Compound & Space group & System & Method & Remark & Result \\
\hline
diamond cubic silicon & - & O–B defect pair (O_i–B_Si), charge -1, C1 but nearly Cs symmetry & PBEsol at r2SCAN's lattice & - & average O–Si bond length (2 bonds of the defect O, 64-site supercell, single k-point) 1.635 angstrom; average B–Si bond length (4 bonds of the defect B, 64-site supercell, single k-point) 2.060 angstrom \\
beta-Ga2O3 & C2/m & Au migration by the interstitial mechanism, path: the lowest for long-range travel along one line, charge +1 & DFT (r2SCAN) & not checked against measurements & migration barrier at a hydrostatic volumetric strain of -1.5% 0.709 eV; migration barrier at a hydrostatic volumetric strain of +1.5% 0.698 eV; migration energy at +2% biaxial strain in the (001) plane 0.727 eV; migration energy at -1% strain under uniaxial stress along [100] 0.725 eV; migration energy at +1% strain under uniaxial stress along [100] 0.683 eV \\
InGaZnO4 (amorphous, quench rate = 270 K/ps) & - & H atom (of a hydroxyl; nearest O at 0.976 and 2.23 Å; its O has Zn at 2.05 Å (which has 4 O), Ga at 2.06 Å (5 O), In at 2.59 Å (6 O)) at interstitial H (charge +1; as a hydroxyl; nearest metals Ga at 2.4 Å, Zn at 2.5 Å, Zn at 2.6 Å, In at 2.9 Å and Zn at 2.9 Å) & DFT (r2SCAN) & such values missed their lab check, which had only other elements; a learned potential made the glass; includes a lasting rearrangement of the glass & electric quadrupole coupling constant C_Q of the ²H nucleus 0.265 MHz; EFG asymmetry parameter η 0.02 \\
clean Ru(0001) surface & - & reaction RuCpEt(CO)2 → Ru(C5H5)Et(CO)* + CO* (RuCpEt(CO)2 = dicarbonyl(cyclopentadienyl)(ethyl)ruthenium) at a full inhibitor layer of butanethiol (bound by BuSH → C4H9S* + ½ H2; 5.7 per nm²), less one molecule per cell,, 1.57 nm² cell & r2SCAN+rVV10 & the inhibitors move aside, over an unknown barrier & Bader net atomic charge of the reacting C at the saddle point 0.74 e \\
short-circuited CoSi2/o-Hf0.5Zr0.5O2/CoSi2 heterostructure (polar Pca2_1 phase, Si-terminated electrodes, all layers (001)-oriented) & - & 6 cation planes thick, ordered alloy, fluorite-type CoSi2 strained to fit the film, abrupt single-domain model, polarization counted from cubic fluorite & HSE06 band edges on the r2SCAN+rVV10 line-up & this method missed its lab check; the electrode is strained by up to 5.1%; the film is so thin that its interfaces distort its middle & φBn at the interface where P points from the electrode into the film 1.97 eV; Φn (P pointing toward the interface) 1.88 eV; EF − EV at the interface that the polarisation points away from 3.84 eV; Schottky barrier for holes ΦBp (P toward the contact) 3.93 eV \\
electron-induced dipolar dissociation of gaseous ZnH2 into H⁻ and ZnH⁺ & - & - & ωB97M-V//ωB97X-D3(BJ) & not checked against measurements & reaction threshold energy from thermochemistry at 0 K 10.44 eV \\
freestanding (101)-oriented tetragonal HfO2 (P42/nmc) thin film with a thickness of 6 cation layers & - & indexed on a 3.6 × 3.6 × 5.2 Å cell, bare, doped with 2 La for Hf and 1 O vacancy per 45 Å² cell, dopants in the outermost cation layer & r2SCAN on r2SCAN+rVV10 geometries & the same calculation in r2SCAN+rVV10 missed its lab check; the doped film is only metastable; includes the doped film's leaving its phase with the dopants in the middle & segregation energy E_seg relative to the centre of the film (negative if favourable) -0.545 eV per La \\
gas-phase dissociative electron attachment e⁻ + SiMe3(iPr) → SiMe2(iPr) + CH3⁻ & - & - & B2GP-PLYP-D3(BJ)//ωB97X-D3(BJ) & not checked against measurements & reaction threshold energy from thermochemistry at 0 K 3.90 eV \\
loss of Cl⁻ from GeCl4 on gas-phase electron attachment to leave neutral GeCl3 & - & - & PBE0-D3(BJ)//ωB97X-D3(BJ) & not checked against measurements & reaction threshold energy from thermochemistry at 0 K 0.19 eV \\
Al3Ta & I4/mmm & 0.2 at.% excess Ta, D022 structure & PBEsol + dilute-defect thermodynamics & the same calculation in r2SCAN missed its lab check on diffusion in compounds & total effective activation energy (vacancy formation plus migration) for diffusion perpendicular to the c axis by Al vacancies at 300 °C 2.31 eV; total effective activation energy Q for diffusion perpendicular to the c axis by the Al antisite/vacancy defect pair at 300 °C, sum of formation and migration terms 10.12 eV; total effective activation energy Q for diffusion perpendicular to the c axis by the Ta antisite/vacancy defect pair at 300 °C, sum of formation and migration terms 2.41 eV; effective activation energy for Al interstitial-mediated diffusion in the basal plane at 300 °C (formation + migration) 5.50 eV; effective activation energy for Ta interstitial-mediated diffusion in the basal plane at 300 °C (formation + migration) 6.51 eV \\
the gas-phase reaction WOF4 → WOF3 + F & - & - & CCSD(T)//PBE0-D3(BJ) & - & molar enthalpy of reaction at 298 K 538.3 kJ mol⁻¹ \\
gas-phase reaction Al(allyl)3 → Al(allyl)2 + allyl & - & - & PBE0-D3(BJ) & not checked against measurements & bond dissociation enthalpy (BDE) at 298 K 248.0 kJ mol⁻¹; reaction entropy at 298 K and 1 bar 178 J/(mol K) \\
the gas-phase silylation Pt(MeCp)(CH3)3 + SiH2Cl2 → Pt(SiHCl2)(MeCp)(CH3)2 + CH4 & - & - & ωB97X-D3(BJ) & - & r(Pt–C) of the reacting bond in the first reactant 2.05 angstrom; Mayer's bond order for the reacting platinum-carbon bond in the first-listed reactant 0.95; Hirshfeld partial charge on the Pt atom of the first reactant 0.49 e; internuclear distance of the reacting H–Si bond in the second reactant 1.47 angstrom; H-Si Mayer BO (reacting bond, reactant 2) 0.94 \\
β-Si3N4(0001) surface with 6.0 F atoms and 6.0 NH groups per nm² & - & etch step (*N)2(*NH)SiF + CHF3(g) → (*N)2SiF2···*NH(CHF2) (CHF3 adding across the Si-N back bond (to *NH)), 1.50 nm² cell & r2SCAN+rVV10 & not checked against measurements & adsorption energy ΔE_ads of the unreacted species (more negative = more strongly bound) -0.35 eV; energy change on forming the product from the separated reactants 2.80 eV; reaction energy from separated reactants to product at the most favorable site found 1.68 eV \\
gas-phase ligand exchange CuCl + SiH3N(CH3)2 → Cu(N(CH3)2) + SiH3Cl & - & - & ωB97X-D3(BJ) & - & r(Cu–Cl) of the reacting bond in the first reactant 2.08 angstrom; Mayer's bond order for the reacting copper-chlorine bond in the first-listed reactant 0.94; Hirshfeld partial charge on the Cu atom of the first reactant 0.42 e; internuclear distance of the reacting Si–N bond in the second reactant 1.72 angstrom; Si-N Mayer BO (reacting bond, reactant 2) 1.11; net atomic charge of Si in the second reactant from Hirshfeld analysis 0.34 e \\
α-aluminum oxide & - & N–C defect pair (N_O–C_Al), charge +1, spin 1/2, about C1 symmetry, nucleus: N with 1 C at 1.33 Å and 2 Al at 2.05 to 2.13 Å, part of the defect and with the most spin & hybrid DFT (HSE06) & this charge is never the stable one & ¹⁴N principal hyperfine coupling constant (smallest in magnitude) -2.17 MHz; principal component of A(¹⁴N) with the second-largest magnitude -3.36 MHz; principal ¹⁴N hyperfine coupling constant of largest magnitude 94.1 MHz; core spin-polarisation contribution to the ¹⁴N Fermi contact term -31.9 MHz \\
tetragonal P42/nmc HfO2 with La substituting 6.25% of the cation sites and charge-compensating vacancies on 1.56% of the O sites & - & clamped to the polar phase's (111) plane at +2% biaxial strain, in its own lowest orientation, one quasi-random Hf30La2O63 cell & DFT-PBEsol & the same calculation in r2SCAN+rVV10 missed its lab check; the tetragonal cell is distorted, and is tetragonal only on average & orientationally averaged static dielectric constant, clamped cell 30.0; zero-frequency out-of-plane permittivity, strain-clamped, with the fourfold axis roughly 55° from the film normal 24.9; smallest principal static relative permittivity, strain-clamped 22.7; intermediate principal static dielectric constant at constant strain 28.8; maximum principal value of the clamped static dielectric tensor (constant strain) 38.5 \\
gaseous SiH2(NMe3) & - & name: dihydrido(trimethylamine)silicon & r2SCAN-D4//ωB97X-D3(BJ) & not checked against measurements; the ion is at best metastable & vertical detachment energy of the anion (weakly bound fragments) 1.45 eV \\
N on O's site in amorphous In-Zn oxide (In:Zn = 1:3) & - & at an O site originally bonded to Zn at 1.97 Å, Zn at 1.99 Å, Zn at 2.06 Å, In at 2.22 Å, Fermi level at the conduction band minimum, against ½N2 and ½O2 & hybrid DFT (HSE06) & a learned potential made the glass; not checked against measurements, and a related check on crystals missed; one site in one model & energy required to form the defect in charge state +1 5.38 eV; energy required to form the defect in charge state -1 3.88 eV \\
amorphous SiCN:H with a hydrogen content of 39 at.% (simulation cell Si36N22C28H54) & - & one H2 molecule, at one cell's bottleneck, centred 2.11 Å from the nearest atom of the undisturbed glass, closest contact H to H 1.90 Å & rev-vdW-DF2 on r2SCAN+rVV10 geometries & not checked against measurements; the glass is a bond-switching model; what the saddle joins is unconfirmed; the top is approximate, as no saddle converged & permeation activation energy EP (maximum along the most favorable pathway through the glass, measured from the free gas) 0.09 eV; overall diffusion barrier along the optimal minimum-energy path (MEP) through the glass, referenced to the lowest-energy site 0.20 eV \\
the gas-phase reaction cyclo[C(CH2CH3)(SiI3)CHCHCHCH] → cyclo[C(CHCH3)CHCHCHCH] + SiHI3 & - & - & PBE0-D3(BJ) & - & magnitude of the imaginary frequency at the transition state 306 cm-1; TS C···H distance (bond cleavage) 1.832 angstrom; TS Si···C distance (bond cleavage) 2.381 angstrom; Si-H separation at the saddle point for the nascent bond 1.518 angstrom \\
adsorbed CH2CCHC(CH2)O on Ni–Si-terminated NiSi(010) (lattice constants ordered b < a < c) & - & - & RPBE//rev-vdW-DF2 & the same calculation in rev-vdW-DF2 missed its lab check & formation energy (gas-phase references: CH4, H2O, H2) 6.10 eV \\
hydroxylated monoclinic HfO2(-111), with 2.3 terminal OH and 2.3 bridging OH per nm² & - & N atom (in C12H30HfN3; bonded to 2 C and Hf) of the adsorbed product of the step O-H* + Hf(NEt2)4 → O-Hf(NEt2)3* + HNEt2, coverage 0.76 per nm² & PBEsol ΔSCF on r2SCAN+rVV10 geometries & its lab check passed, but had no case like this; the product may have lower forms & N 1s XPS peak position on a binding-energy scale zeroed at the adsorbate-free surface's vacuum level and calibrated with one measured line 402.57 eV \\
the gas-phase dissociative electron attachment e⁻ + Zn(SH)2 → Zn(SH)⁻ + SH & - & - & PBE0-D3(BJ)//ωB97X-D3(BJ) & not checked against measurements & reaction threshold energy from thermochemistry at 0 K 1.85 eV \\
clean W(110) surface & - & reaction [I]* + Hf(NMe2)4 → NMe2* + [I]Hf(NMe2)3 (Hf(NMe2)4 = tetrakis(dimethylamido)hafnium) at a full inhibitor layer of iodoethane (bound by EtI → C2H4* + I* + ½ H2; 2.7 per nm²), 1.48 nm² cell & r2SCAN+rVV10 & not checked against measurements & ΔE, separated reactants → adsorbed products -0.24 eV \\
initially bare m-ZrO2(-111) after adsorption of 6.8 HF/nm² & - & 1.33 nm² cell & r2SCAN+rVV10 & a rebuilt layer, which a real surface needn't reach & mean Bader charge of added H bonded to 1 O 0.64 e; mean bonded H-O interatomic distance, added H attached to 1 O 0.975 angstrom \\
zinc-blende ZnSe & F-43m & Al on Zn's site, charge +1, Td symmetry, local vibrational mode: the only one, 3-fold degenerate & DFT (r2SCAN) & - & fraction of the mode's kinetic energy localized on the defect's Al atom 0.82; fraction of the mode's kinetic energy on a Se atom 2.41 Å from the defect's Al atom (largest fraction among 4 such atoms) 0.04; fraction of the mode's kinetic energy on a Se atom 2.41 Å from the defect's Al atom (2nd largest fraction among 4 such atoms) 0.04; fraction of the mode's kinetic energy on a Se atom 2.41 Å from the defect's Al atom (3rd largest fraction among 4 such atoms) 0.04; 4th largest fractional contribution to the mode kinetic energy among the 4 Se neighbours 2.41 Å away from the Al of the defect 0.04 \\
Y-substituted wurtzite Al0.75Sc0.25N (2.08% cation-site substitution) & - & stress-free, one quasi-random Al35Sc12YN48 cell, uniform polarization reversal through the layered hexagonal structure & DFT (LDA) & not checked against measurements & energy barrier for polarization reversal 84.3 meV per formula unit; energy difference between the reversed and initial states at fixed dopant positions 7.9 meV per formula unit \\
isolated neutral Sc–Ru atom pair & - & lowest electronic state found, relative to the separate atoms & scalar-relativistic PBE0 & not checked against measurements & potential energy of interaction with the atoms 1.2 Å apart 33.52 eV; potential energy of interaction with the atoms 1.3 Å apart 17.60 eV; potential energy of interaction with the atoms 1.4 Å apart 7.872 eV; potential energy of interaction with the atoms 1.5 Å apart 2.164 eV; potential energy of interaction with the atoms 1.6 Å apart -0.963 eV; potential energy of interaction with the atoms 1.8 Å apart -3.022 eV \\
Ag & Fm-3m & Co migration by the vacancy mechanism, path: the lowest for long-range travel, on Ag's site, paired with a vacancy of Ag & DFT (r2SCAN) & a rival form or path lies close; the same calculation in PBEsol missed its lab check & lowest principal value of the elastic dipole difference, saddle point minus orientation-averaged ground state (positive = expansive) 0.0 eV; middle principal value of the elastic dipole difference between the transition state and the orientational average of the ground state, positive for expansion 1.2 eV; largest principal value of the saddle-point elastic dipole tensor relative to the orientationally averaged ground-state dipole tensor (positive for lattice expansion) 5.2 eV \\
freestanding (100)-oriented tetragonal Hf0.5Zr0.5O2 (P42/nmc) thin film with a thickness of 8 cation layers & - & indexed on a 3.6 × 3.6 × 5.2 Å cell, Hf and Zr in alternate planes, with 2 × (O replaced by 2 F) on each face per 37 Å² cell & r2SCAN on r2SCAN+rVV10 geometries & not checked against measurements; it may have no barrier to the lower form; rough, as the bare film leaves this phase; only metastable & oxygen-to-fluorine substitution energy of the bare film per O replaced by 2 F (reactant HF, byproduct H2O, negative if favorable) -2.095 eV \\
O interstitial in amorphous In-Ga-O (In:Ga = 2:1) & - & at a site where it rests at charge 0 as a peroxide ion, with O bonded to Ga at 1.98 Å, In at 2.30 Å, In at 2.32 Å, and O bonded to Ga at 2.13 Å, In at 2.13 Å & HSE06 (relaxed in HSE06) & a learned potential made the glass; not checked against measurements, and a related check on crystals missed; the RPA puts such levels lower in energy; one site in one model & (0/2−) thermodynamic transition level below the conduction band edge 0.93 eV \\